crystal & symmetry & functional & remark & average electron effective mass [m0] \\
\hline
TiSiC2 & Cm, No. 8 & r2SCAN-L & - & 0.70 \\
Mg2Zn3HgO6 & C2, No. 5 & DFT (LDA) & - & 0.20 \\
HgMg2SSe2 & P3m1, No. 156 & MS-B86bl & - & 0.12 \\
AsFCl2 & Cm, No. 8 & DFT (LDA) & doubtful: it relaxed to a cell whose proportions differ from the given one's by over 8% & 0.73 \\
Mg2Cd4SeTe5 & P3m1, No. 156 & DFT (LDA) & - & 0.09 \\
CdAl4P4Te & R3m, No. 160 & r2SCAN+D4 & - & 0.34 \\
Tl2H2IBr3 & Fmm2, No. 42 & DFT-PBEsol & - & 0.27 \\
Cs2H4AsP & Imm2, No. 44 & r2SCAN+D3(BJ) & - & 0.86 \\